crystal & space group & case & method & remark & result & experiment \\
\hline
InAlO3 & Cm & - & MACE-MPA-0 (machine-learned potential) & - & bulk modulus 89 GPa & - \\
rock-salt indium(III) arsenide & - & - & SevenNet-l3i5 (machine-learned potential) & - & shear modulus (Hill average) 21.51 GPa; Young's modulus (Hill average) 57.43 GPa; elastic constant C11 103.1 GPa; elastic constant C12 35.46 GPa; elastic constant C44 15.76 GPa & InAs (F-43m): shear modulus 28 GPa, Young's modulus 74 GPa \\
orthorhombic VTi$_3$Si$_8$ & Amm2 & - & optB86b-vdW & doubtful: it includes the strain energy of another functional's geometry & formation energy -0.50 eV per atom & - \\
InGaAl2N4 & Cm & - & HSE06@PBE & - & calculated smallest direct gap 2.917 eV & - \\
CGeSi4 & Imm2 & - & GFN1-xTB (tight binding) & - & volume 18.1 Å³ per atom & - \\
C14 TiMn$_2$ & - & biaxial ε$_∥$ = +2%, (0001) plane & revPBE & - & density of states within about 0.4 eV of the Fermi level 1.373 states/eV per atom & - \\
rhombohedral TiSiC$_2$ & R3m & ε = +1.6% along [11$\bar{2}$0], all other strain components zero & GLLB-SC & doubtful & hole mass (harmonic mean over directions) 1.505 m_e & - \\
hexagonal WRh$_3$ & P6$_3$/mmc & biaxial ε$_∥$ = +2%, (0001) plane & DFT (PBEsol) & - & density of states within about 0.2 eV of the Fermi level 0.743 states/eV per atom & - \\
CdPSe$_3$ & - & 2D slab, under an in-plane biaxial strain of +2% & DFT (PBEsol) & - & mean distance to the nearest neighbour 2.332 Å; height between the outermost atoms 3.486 Å & - \\
cubic Laves phase lanthanum dialuminide & Fd$\bar{3}$m & - & DFT (PBE) & - & density of states within about 0.2 eV of the Fermi level 0.646 states/eV per atom; shear modulus (Hill average) 46.92 GPa; Young's modulus (Hill average) 114.2 GPa; elastic constant C11 138.8 GPa; elastic constant C12 31.53 GPa; elastic constant C44 42.91 GPa & C11 144 GPa \\
Hf4AlN3 & P63/mmc & - & PET-OMat-S (machine-learned potential) & - & formation energy -1.47 eV per atom & - \\
wurtzite Si$_{0.5}$Ge$_{0.5}$ & - & - & PBE+SOC & doubtful: it includes the strain energy of another functional's geometry & formation energy 0.06 eV per atom & - \\